Computed values

the bimolecular gas-phase exchange SiH(CH3)3 + SiH4 → SiH2(CH3)2 + SiH3CH3 was studied in transition-state theory with Eckart tunneling on ωB97M-V//ωB97X-D3(BJ) (remark: not checked against measurements), where its log10 of the reaction probability per collision (100 °C, high-pressure limit) equals -45.0, its log10 of the reaction probability per collision (200 °C, high-pressure limit) equals -36.4, its log10 of the reaction probability per collision (300 °C, high-pressure limit) equals -30.8 and its log10 of the reaction probability per collision (400 °C, high-pressure limit) equals -26.8.